First-principles data

Compound; Space group; Theory; Total magnetic moment per atom [μB/atom]
MnGaBO4; Ccc2, No. 37; DFT (r2SCAN); 0.00